DFT results

Al2PAs (P-4m2, tetragonal) (at 2 GPa) was studied in PBEsol on HSE06 bands+SOC (remark: doubtful), where its hole mobility parallel to c at T = 300 K equals 155.4 cm²/Vs.